{"formula": "cubic CaS (100) on top of hexagonal MoSe2 (0001)", "xc": "r²SCAN+rVV10", "ideal work of separation (W_sep) [J/m²]": 0.349, "shortest distance across the interface [angstrom]": 3.58, "interfacial dipole shift [eV]": -0.0933}
{"formula": "Heusler Co2FeSi (110) contact to fluorite-type HgF2 (110)", "xc": "r²SCAN+rVV10 with HSE06 band edges", "remark": "this method failed a lab check: a barrier's change between two metals on one substrate", "Ec − EF at the interface [eV]": -0.326, "EF − Ev at the interface [eV]": 2.81}
{"formula": "tetragonal BiOI (001) on top of tetragonal BaTe3 (100), fit 2", "xc": "r²SCAN+rVV10 with HSE06 band edges", "ΔEv (BiOI relative to BaTe3) [eV]": -1.29, "ΔEc (BiOI relative to BaTe3) [eV]": -0.665}
{"formula": "RbBeNbO4", "sg": "P31c", "xc": "r²SCAN", "strain ε of the best symmetry-retaining coincidence lattice with 4H-SiC(0001) [%]": 0.6, "MCIA on 4H-SiC(0001) (mismatch ≤ 2%) [Å²]": 25, "in-plane strain for the best simple match to a 4H-SiC(0001) substrate without symmetry breaking [%]": 0.6, "lattice mismatch strain on 4H-SiC(0001) (best simple match) [%]": 0.6}
{"formula": "In0.3125Ga0.6875As/In0.625Ga0.375As0.5P0.5 heterojunction (substrate: In0.25Al0.75As(001))", "xc": "HSE06 + spin-orbit coupling", "ΔEc (In0.625Ga0.375As0.5P0.5 relative to In0.3125Ga0.6875As) [eV]": 0.127, "ΔEv (In0.3125Ga0.6875As relative to In0.625Ga0.375As0.5P0.5) [eV]": 0.187, "computed band gap of In0.3125Ga0.6875As [eV]": 0.801, "computed band gap of In0.625Ga0.375As0.5P0.5 [eV]": 1.12}
{"formula": "hexagonal Zr (0001) on top of hexagonal MnSb (10-10), fit 2", "xc": "r²SCAN+rVV10", "ideal work of separation (W_sep) [J/m²]": 2.68, "shortest distance across the interface [angstrom]": 2.81, "work function difference (Zr minus MnSb) [eV]": -0.284}
{"formula": "Fd-3m MgAl2O4(100) on P-4m2 Ga2AsP(001) [zincblende (100)], fit 4", "xc": "r²SCAN+rVV10 with HSE06 band edges", "ΔEv (MgAl2O4 relative to Ga2AsP) [eV]": -3.75, "ΔEc (MgAl2O4 relative to Ga2AsP) [eV]": 1.76}
{"formula": "hexagonal Ti (10-11) on top of spinel ZnRh2O4 (111)", "xc": "r²SCAN+rVV10", "shortest distance across the interface [angstrom]": 1.85, "interfacial dipole shift [eV]": 0.371}
{"formula": "hexagonal Tc (0001) on top of cubic CaO (100)", "xc": "r²SCAN+rVV10", "remark": "this method failed a lab check: work of separation", "ideal work of separation (W_sep) [J/m²]": 1.07}
{"formula": "hexagonal ZnO (10-10) on top of wurtz-stannite Cu2HgSiSe4 (110)", "xc": "r²SCAN+rVV10", "ideal work of separation (W_sep) [J/m²]": 0.522, "shortest distance across the interface [angstrom]": 2.02, "interfacial dipole shift [eV]": 0.248}
{"formula": "interface between Pd (111) and ZrO2-terminated BaZrO3 (001) (cubic perovskite structure)", "xc": "r²SCAN+rVV10 with HSE06 band edges", "Ec − EF at the interface [eV]": 2.32}
{"formula": "Nb9AuIn intermetallic", "sg": "I4mm", "xc": "r²SCAN", "ρ [g/cm³]": 9.45, "ΔE vs. competing phases [meV atom⁻¹]": 72, "atomisation energy per atom [eV per atom]": 5.81, "total density of states (TDOS) at EF [per eV per atom]": 1.06}
{"formula": "marcasite-type CuSe2 (010) on top of orthorhombic MoO3 (100)", "xc": "r²SCAN+rVV10", "remark": "this method failed a lab check: work of separation", "ideal work of separation (W_sep) [J/m²]": 0.280}
{"formula": "cubic K2SiF6 (110) on top of orthorhombic YF3 (010)", "xc": "r²SCAN+rVV10 with HSE06 band edges", "ΔEv (K2SiF6 relative to YF3) [eV]": -0.148, "ΔEc (K2SiF6 relative to YF3) [eV]": -0.260}
{"formula": "titanium niobium carbide (Ti2NbC3)", "sg": "Pnma", "xc": "r²SCAN", "incompressibility [GPa]": 281}
{"formula": "I-42m Cu2ZnGeS4(001) on R-3m Bi2Te3(0001)", "xc": "r²SCAN+rVV10 with HSE06 band edges", "ΔEv (Cu2ZnGeS4 relative to Bi2Te3) [eV]": 0.302, "ΔEc (Cu2ZnGeS4 relative to Bi2Te3) [eV]": 1.70}
{"formula": "Fm-3m ScSe(100) on Fm-3m LiCl(100), fit 2", "xc": "r²SCAN+rVV10 with HSE06 band edges", "remark": "this method failed a lab check: a barrier's change between two metals on one substrate", "Ec − EF at the interface [eV]": 2.07, "EF − Ev at the interface [eV]": 5.82}
{"formula": "hexagonal C (0001) on top of trigonal MgI2 (0001)", "xc": "r²SCAN+rVV10", "shortest distance across the interface [angstrom]": 3.83, "interfacial dipole shift [eV]": -0.146}
{"formula": "PbGe15O32", "sg": "Cmmm", "xc": "r²SCAN", "incompressibility [GPa]": 241}
{"formula": "CaThB2N4", "sg": "R32", "xc": "HSE", "computed band gap [eV]": 3.10}
{"formula": "Im-3m Na(100) on Fm-3m MgO(100)", "xc": "r²SCAN+rVV10", "shortest distance across the interface [angstrom]": 2.56, "interfacial dipole shift [eV]": 0.813}
{"formula": "Fm-3m Cu(100) on Fm-3m Pt(100)", "xc": "r²SCAN+rVV10", "ideal work of separation (W_sep) [J/m²]": 4.16, "shortest distance across the interface [angstrom]": 2.44, "work function difference (Cu minus Pt) [eV]": -1.26}
{"formula": "monolayer MoS2 stacked on monolayer HfNBr", "xc": "HSE06 with r²SCAN's spin-orbit shift", "computed band gap of HfNBr [eV]": 2.97, "computed band gap of MoS2 [eV]": 2.07}
{"formula": "fcc Ni (111) on top of cubic NaBr (100)", "xc": "r²SCAN+rVV10", "remark": "this method failed a lab check: work of separation", "ideal work of separation (W_sep) [J/m²]": 0.521}
{"formula": "Fd-3m Si(110) on I-42d CuBSe2(101), fit 2", "xc": "r²SCAN+rVV10", "ideal work of separation (W_sep) [J/m²]": 1.46, "shortest distance across the interface [angstrom]": 2.19, "interfacial dipole shift [eV]": 0.513}
{"formula": "P4/nmm PbClF(001) on Fm-3m GeTe(100)", "xc": "r²SCAN+rVV10 with HSE06 band edges", "ΔEv (PbClF relative to GeTe) [eV]": -3.53, "ΔEc (PbClF relative to GeTe) [eV]": 0.474}
{"formula": "Fm-3m HoTe(100) on Pm-3m BaZrO3(100)", "xc": "r²SCAN+rVV10", "shortest distance across the interface [angstrom]": 2.47, "interfacial dipole shift [eV]": 1.65}
{"formula": "tetragonal GeO2 (110) on top of cubic AlAs (110)", "xc": "r²SCAN+rVV10", "ideal work of separation (W_sep) [J/m²]": 0.875, "shortest distance across the interface [angstrom]": 1.81, "interfacial dipole shift [eV]": 1.74}
{"formula": "K deposited on In2AsP (110)", "xc": "r²SCAN", "interfacial energy per unit area (γ_int) [J/m²]": -0.455}
{"formula": "TiTa3 intermetallic", "sg": "Immm", "xc": "r²SCAN", "incompressibility [GPa]": 165}
{"formula": "Fm-3m CaF2(111) on P63mc MgTe(10-10)", "xc": "r²SCAN+rVV10", "ideal work of separation (W_sep) [J/m²]": 0.495, "shortest distance across the interface [angstrom]": 1.91, "interfacial dipole shift [eV]": -1.46}
{"formula": "monolayer ZrS2 stacked on monolayer HfS2", "xc": "HSE06 with r²SCAN's spin-orbit shift", "computed band gap of HfS2 [eV]": 2.01, "computed band gap of ZrS2 [eV]": 1.98}